DFT results

1. BaLa2BeO5 [No. 14]: r²SCAN ε(0) 22.0
2. Al5C3N [No. 194]: r²SCAN percent a-axis strain at 1% volumetric strain 0.31, relative change in cell parameter c (%) for a relative volume change of 1% 0.38